r2SCAN gives a Ga atom (bonded to 4 O; 3.86 Å from the defect) at an O vacancy holding one H (charge +1; as H on metal; the missing O was bonded to 3 In; nearest metals In at 2.1 Å, In at 2.2 Å, In at 2.9 Å, In at 3.7 Å and In at 3.7 Å) in amorphous oxide with a metal composition of In:Ga:Zn = 4:1:1 (remark: not checked against measurements; a learned potential made the glass; without the cell's charged background, about 0.2 eV higher per unit of positive charge; with the core hole its sign may differ) an initial-state contribution to the Ga 1s binding energy shift from the average over Ga atoms in the defect-free film of 0.23 eV and an initial-state chemical shift of the Ga 1s XPS binding energy from the same atom's defect-free value of 0.11 eV.
r2SCAN predicts that a Ga atom (bonded to 4 O; 3.82 Å from the defect) at an O vacancy (charge 0; the missing O was bonded to 3 Ga; nearest metals Ga at 1.7 Å, Ga at 1.7 Å, Ga at 2.1 Å, Ga at 3.1 Å and Ga at 3.2 Å) in a-Ga2O3 (remark: not checked against measurements; a learned potential made the glass; with the core hole its sign may differ) has an initial-state contribution to the Ga 1s binding energy shift from the average over Ga atoms in the defect-free film of -0.32 eV and an initial-state chemical shift of the Ga 1s XPS binding energy from the same atom's defect-free value of -0.28 eV.